r2SCAN gives fcc nickel a net magnetization of 0.76 Bohr magnetons per atom. In experiments on it, the saturation moment per atom is 0.615 μB (fcc, 0 K). r2SCAN predicts that Mg$_{2}$Ni$_{2}$Nb$_{2}$O$_{9}$ in P$\bar{3}$c1, trigonal has a net magnetization of 0.00 Bohr magnetons per atom. PBE+U gives CuMnP$_{2}$O$_{8}$ in P2$_{1}$/m, monoclinic a net magnetization of 0.31 Bohr magnetons per atom. PBE+U predicts that Pb3Fe2Si4O14 in P321 has a net magnetization of 0.00 Bohr magnetons per atom.